[LDA] MoPt, film, in (001) orientation,, about 10 Å thick ({10-10} on the underlying hexagonal axes), with Ag for the outermost Pt: density of states N(E) averaged over approximately EF ± 0.2 eV = 1.075 states/eV per atom